Calculated properties

At the r2SCAN on r2SCAN+rVV10 geometries level, a surface Al atom (bonded to 3 O, and to S of the adsorbate; level with the adsorbate-free surface's top heavy atom) beside reacted H2S (split into SH (on Al) and H (on O)) on clean a-Al2O3 slab (0.90 nm⁻² coverage) (remark: one small patch, and a learned potential made the glass; other products may be lower) shows a Bader charge of Al (ground state) of 2.44 e and a Bader charge of Al (with the core hole, counting its charge) of 2.74 e.